At the r2SCAN level, Am2CrGa6 [Fm-3m] shows a N_6d(E_F) of Am in states/(eV·Am atom) of 0.31, a N_5f(E_F) of Am in states/(eV·Am atom) of 0.59, a N_3d(E_F) of Cr in states/(eV·Cr atom) of 0.58, a N_4s(E_F) of Ga in states/(eV·Ga atom) of 0.034 and a N_4p(E_F) of Ga in states/(eV·Ga atom) of 0.19.
According to r2SCAN+rVV10, C11H14N2O3 [P1] has a volume per atom of 9.2 A^3/atom.
According to r2SCAN+rVV10, RbKPtS2 [Imm2] has a Rb 4p orbital occupancy per atom of 6.0, a Rb 4p-band center vs. VBM (occupied states) of -11.25 eV, a K 3p orbital occupancy per atom of 6.0, a K 3p-band center vs. VBM (occupied states) of -14.33 eV, a Pt 5d orbital occupancy per atom of 8.7 and a Pt 5d-band center vs. VBM (occupied states) of -2.75 eV.
According to r2SCAN shifted to the HSE06 gap, SrB12H12 [P31c] has a direct absorption onset at α = 1 μm⁻¹ of 7.24 eV, a theoretical blueshift of the absorption onset from the bandgap of 0.13 eV, a direct absorption onset at α = 10 μm⁻¹ of 7.29 eV, an α_dir(589 nm) of 0.00 per μm and a η_max of an ideal 0.5 μm thick solar cell (direct transitions only) of 0.0 %.